First-principles data

r2SCAN gives EuI2LaO2 in P4mm, #99 (remark: the magnetic order is undecided) a total magnetic moment per atom of 1.00 μB/atom.

r2SCAN predicts that LiO4TiV in P4_122, #91 (element: Li) has a max. Li insertion strain (fully filled) of 0.6 %, an average Li intercalation voltage of 1.69 V and a Li insertion capacity of 152 mAh/g.

r2SCAN gives HfZrO2 in P-6 a density of 9.89 g/cc, a formation energy ΔEcp relative to the most competing phases of 38 meV atom⁻¹, a cohesive energy (E_coh) of 7.28 eV atom⁻¹ and an electronic density of states at the Fermi level N(EF) of 0.02 per eV per atom.

r2SCAN+U+rVV10 gives Cl4CoTl2 in Pnma, #62 a heat of formation of -1.11 eV atom⁻¹.

r2SCAN+D4 predicts that F3HO2P2 in P2_1, #4 has a heat of formation of -2.00 eV atom⁻¹.

a test of r2SCAN's magnetic order (no splitting calculated) predicts that CrS3V in P6_322, #182 has a mean altermagnetic spin-splitting energy calculated with the HSE06 hybrid functional of 0.000 eV.

r2SCAN+U gives HO5V4 in C2, #5 a density of 4.70 g/cc.

r2SCAN predicts that NaMn2AsTe in I4mm has a mean atomic volume of 24.9 Å³/atom.